Compound; Symmetry; System; Functional; Remark; Result
aminated monoclinic HfO2(001) with 3.8 × 10¹⁴ cm⁻² bridging NH2 and 3.8 × 10¹⁴ cm⁻² bridging OH; -; "C atom (in C5HF6O2; bonded to H and 2 C) of reacted hexafluoroacetylacetone (enol) (split into C5HF6O2 (on Hf) and H (on O)), surface coverage 0.95 nm⁻²"; PBEsol ΔSCF on r²SCAN+rVV10 geometries; "not checked against measurements; the surface is metastable, as it has a lower form; other products may be lower"; C 1s core-level shift relative to C bonded to H and 2 C in gas-phase Hhfac -2.57 eV
Mo(110)-(2×1) with 0.5 ML of O in threefold hollow sites; -; reacted BuPO3H2 (split into C4H10O3P (on Mo) and H (on O)), surface coverage 0.55 nm⁻²; r²SCAN on r²SCAN+rVV10 geometries; other products may be lower; Φ_(surface+adsorbate) 4.57 eV
Br/Si(111), coverage 1.3 Br nm⁻², adsorbed on the clean 2×2 adatom/rest-atom reconstruction; -; reaction 1/2 Br2(g) → Br(surface), surface unit cell of 1.53 nm²; r²SCAN+rVV10; this method missed its lab check on metals; coverage-averaged reaction energy, 0 → this coverage -2.43 eV
reaction Al(C2H5)3(g) + 1/2 [NiCl2]2(g) → Ni(s) + Al(C2H5)Cl2(g) + C2H4(g) + C2H6(g); -; -; ωB97M(2) with measured sublimation enthalpies; the same calculation in ωB97M-V missed its lab check; ΔHr at 298 K -2.48 eV
Ru(0001), with a full layer of H in fcc hollows; -; "Hf atom (in C16H41HfN4, which has no bond to the surface; bonded to 4 N) of reacted Hf(NEt2)4 (turned into C16H41HfN4 (with H from the slab, with no bond to the surface)), coverage 0.63 per nm²"; r²SCAN ΔSCF on r²SCAN+rVV10 geometries; "not checked against measurements; other products may be lower; a charge-transfer final state, so the main line may lie higher; less sure for a transition metal in a compound"; "core-level Hf 4f7/2 binding-energy shift (relative to Hf bonded to 4 N in gaseous Hf(NEt2)4, after adding the adsorbate-free surface's work function) 1.02 eV; final-state (screening) part of the Hf 4f7/2 shift (relative to Hf bonded to 4 N in gaseous Hf(NEt2)4, after adding the adsorbate-free surface's work function) -1.63 eV"
a-In–Ga–Zn–O with cation ratio In:Ga:Zn = 1:2:1; -; "In atom (with a share of the trapped electrons; neighbours O at 2.08, 2.17, 2.29 and 2.38 Å; nearest metal Ga at 2.71 Å; 4.93 Å from the defect) at interstitial H (charge -1; as a hydroxyl; nearest metals Ga at 2.4 Å, Ga at 2.5 Å, In at 3.1 Å, Ga at 3.3 Å and Ga at 3.3 Å)"; LAK on r²SCAN geometries; "such values missed their lab check, which had only other elements; a learned potential made the glass; metals trap two of the electrons, and in HSE06 such forms are almost never as stable as charge +1; includes a lasting rearrangement of the glass"; "indium-115 quadrupolar coupling C_Q -286 MHz; EFG asymmetry parameter η 0.59"
alpha-Al2O3; R-3c; Si–O defect pair (Si_Al–O_i), charge 0, spin 1/2, about C1 symmetry, nucleus: Al with 6 O at 1.83 to 2.06 Å, 2.31 Å from the atom with the most spin; PBEsol on HSE06 geometries; this charge is never the stable one; "e²qQ/h of ²⁷Al 4.52 MHz; atomic spin population (Voronoi partitioning) -0.005 electrons"
hexagonal La2O3; -; Ge–O defect pair (Ge_La–O_i), charge 0, spin 1/2, about C1 symmetry, nucleus: La with 8 O at 2.39 to 2.82 Å, 2.82 Å from the atom with the most spin, mean of 2 alike; hybrid DFT (HSE06); "this charge is never the stable one; the isotropic part lacks core polarization"; "lanthanum-139 principal hyperfine constant closest to zero -17.3 MHz; principal ¹³⁹La hyperfine coupling of second-largest magnitude -18.0 MHz; ¹³⁹La A-tensor principal component (largest in magnitude) -22.1 MHz"
wurtzite GaN; P63mc; Li on Ga's site next to Mg on Ga's site, net spin 1 μB at charge -2 and 0 μB at charge -3; DD-r²SCAN; the pair isn't bound at some charges; "ΔQ (-2/-3) 1.71 amu^½ Å; maximum atomic displacement between charge states -2 and -3 0.21 angstrom"
decomposition of adsorbed C2H5 to adsorbed CH3 and adsorbed CH2 on Al/Ru-terminated RuAl(110); -; -; optB88-vdW//rev-vdW-DF2; the same calculation in rev-vdW-DF2 missed its lab check; ETS − EIS, with the adsorbed reactant as initial state 1.07 eV
periclase (MgO); -; Ni dopant on a Mg site (Ni_Mg), net spin moment: 2 μB for charge 0, 1 μB for charge -1; hybrid DFT (HSE06); such values missed their lab check; "lattice relaxation energy in charge state 0, starting from the relaxed structure of charge state -1 1.39 eV; HR factor, q = 0, starting at the q = -1 geometry 20; ħω_eff, charge state q = 0, along the 0/-1 configuration coordinate 65 meV; lattice relaxation energy in charge state -1, starting from the relaxed structure of charge state 0 1.41 eV; HR factor, q = -1, starting at the q = 0 geometry 20; ħω_eff, charge state q = -1, along the 0/-1 configuration coordinate 65 meV"
gas-phase dissociative electron attachment e⁻ + Cu(OH)(iPr-amd) → Cu(OH)⁻ + iPr-amd; -; iPr-amd: N,N'-diisopropylacetamidinato; B2GP-PLYP-D3(BJ)//ωB97X-D3(BJ); not checked against measurements; thermodynamic energy threshold E_thr at 0 K 1.42 eV
O vacancy with added F near the amorphous HfO2/amorphous Al2O3 interface; -; a-HfO2 side of interface 1, d = 5.5 Å; hybrid DFT (HSE06); one site in one model; "total spin moment in charge state +1 0.00 Bohr magnetons; minimum bond length at the F atom (F–Hf bond), charge state +1 2.212 angstrom; IAO atomic charge of F for the defect in charge state +1 -0.54 e"
gaseous ScH(OMe)2; -; name: hydridodimethoxoscandium; G0W0@ωB97X-D3(BJ)//ωB97X-D3(BJ); not checked against measurements; "EB of occupied level 1 (numbered from the HOMO, degenerate levels grouped) 9.4 eV; EB of occupied level 2 (numbered from the HOMO, degenerate levels grouped) 10.6 eV; EB of occupied level 3 (numbered from the HOMO, degenerate levels grouped) 10.8 eV; EB of occupied level 4 (numbered from the HOMO, degenerate levels grouped) 14.9 eV; EB of occupied level 5 (numbered from the HOMO, degenerate levels grouped) 15.4 eV; EB of occupied level 6 (numbered from the HOMO, degenerate levels grouped) 15.4 eV"
a-In–Ga–Zn–O with cation ratio In:Ga:Zn = 2:3:1; -; O atom (neighbours Ga at 1.88 Å (which has 5 O), Zn at 1.90 Å (4 O), In at 2.27 Å (5 O), Zn at 2.28 Å (5 O)), no defects, quench #1, broadening = 1 eV, energy calibrated to expt. ZnO peak; LAK with a full core hole on r²SCAN geometries; "such values missed their lab check; a learned potential made the glass"; "O K-edge onset energy (σ = 0.25 Mb) 531.70 eV; spectral centroid Ec of the oxygen K-edge absorption in the range 528 to 548 eV 538.49 eV; O K-edge XAS peak position (1st of 3 peaks) 534.8 eV; absorption peak position E_peak at the O K edge (peak 2 of 3) 537.3 eV; O K-edge photoabsorption peak location (no. 3 of 3) 540.2 eV"
scission of the Hf–O linkage in Hf(OH)3–OTi(OH)3 (cluster representing doped or mixed HfO2) by H2O2 in water, with no O–O cleavage of the etchant; -; 3 additional explicit H₂O, etchant at 1 mol L⁻¹, path starting with binding of the new group at the metal center; ωB97M-V/SMD//B3LYP-D4; "this method missed its lab check; includes the metal's uptake of water; the metal may hold too few waters; forms with a further bridge, which can be much lower, were left out"; "electronic energy of the Hf–O bond-forming first transition state with respect to the separated reactants -101.4 kJ/mol; relative electronic energy of TS2 (H transfer, separated reactants as zero) -112.6 kJ/mol; electronic energy of IM2 (uncleaved, with a new non-water group attached to the metal) relative to the sum of the isolated reactant energies -150.5 kJ/mol; ΔE‡ of TS3 for 2 H transfers, measured from the separated reactants -91.5 kJ/mol"
Si0.5Ge0.5(100)-(2×1):Cl surface with one Cl bonded to each dimer atom; -; one impact of a neutral 25 eV Kr atom, normal-incidence trajectory, lateral offset 0.53 Å from Cl (2.0 Å above top) and 1.22 Å from Ge (at top), T = 0 K, depths from the top host atom (positive into the slab); r²SCAN molecular dynamics; one trajectory, not a mean; Ek(slab) after 565 fs 4.26 eV
a-In–Ga–Zn–O with cation ratio In:Ga:Zn = 5:1:3; -; "In atom (with a share of the trapped electrons; neighbours O at 2.09, 2.09, 2.29 and 2.30 Å; nearest metal In at 2.84 Å; 2.01 Å from the defect) at an O vacancy holding one H (charge -1; as H on metal; the missing O was bonded to 2 In and 2 Zn; nearest metals In at 1.6 Å, In at 2.0 Å, Zn at 2.1 Å, Zn at 3.2 Å and Zn at 3.5 Å)"; DFT (r2SCAN); "a learned potential made the glass; metals trap two of the electrons, and in HSE06 such forms are almost never as stable as charge +1"; gain ΔNs in sphere-integrated s-state occupation, referenced to the same atom in the defect-free system 0.12
bare Ir(111) substrate; -; ordered monolayer of the thiol C6HF5S (R-SH → RS* + ½ H2, R = pentafluorophenyl), grafting density 3.14 molecules/nm², 2 per simulation cell; r²SCAN+rVV10 on rev-vdW-DF2 geometries; "this kind of calculation missed its lab check; such changes were mostly too negative; a ring has leant over, and binds through its carbons"; change in work function after coating (Δφ) -0.43 eV
perovskite SrZrO3 with 1 Bi for Sr and 1 Na for Sr in 8 formula units; -; lowest arrangement found, stress-free, space group Pm, pseudocubic axes a ≤ b ≤ c; DFT (LDA); "the same calculation in PBEsol on the r2SCAN+rVV10 structure missed its lab check; functionals give different space groups"; "optical dielectric constant along the a axis 4.91; b-axis optical permittivity 4.84; optical permittivity ε∞ along c 4.84"
gaseous Ru(CH3CH(CH3)O)F4; -; -; PW6B95-D3(BJ)//ωB97X-D3(BJ); -; doublet energy relative to the quartet state 35.3 kJ/mol
a-In–Ga–Zn–O with cation ratio In:Ga:Zn = 4:1:1; -; "O atom (bonded to 2 In and 1 Ga; 3.96 Å from the defect) at interstitial H (charge -1; as a hydroxyl; nearest metals Ga at 2.4 Å, In at 2.7 Å, In at 2.7 Å, In at 2.9 Å and In at 3.1 Å)"; LAK on r²SCAN geometries; "such values missed their lab check; a learned potential made the glass; metals trap two of the electrons, and in HSE06 such forms are almost never as stable as charge +1; includes a lasting rearrangement of the glass"; ¹⁷O C_Q 4.18 MHz
(OH + H)/AlN(10-10) (one Al-OH bond per top Al, one N-H bond per top N); -; "C atom (in C8H25HfN4; bonded to 3 H and N; one of 8 alike) of reacted Hf(NMe2)4 (split into C6H18HfN3 (on O) and C2H7N (with H from the slab, with no bond to the surface)), surface coverage 1.08 nm⁻²"; r²SCAN on r²SCAN+rVV10 geometries; "the surface is metastable, as it has a lower form; other products may be lower"; "Bader effective charge of carbon in the ground state 0.41 e; final-state partial charge on C from Bader analysis, including the charge of the core hole -0.74 e; Bader electron gain ΔN of the adsorbate in response to core ionization (overestimates the transferred charge) 0.12; spread of initial-state C 1s binding-energy shifts over like sites (maximum minus minimum) 0.70 eV"
amorphous InGaZnO4 cooled from the melt at 3 K/ps; -; "O atom (bonded to 1 In, 1 Ga and 1 Zn; 3.60 Å from the defect) at interstitial H (charge -1; as H on metal; nearest metals Zn at 1.6 Å, Ga at 1.7 Å, Zn at 3.0 Å, Ga at 3.2 Å and In at 3.3 Å)"; HSE06 on r²SCAN geometries; "such values missed their lab check; a learned potential made the glass; usually not the lowest form at this charge"; ¹⁷O C_Q 5.33 MHz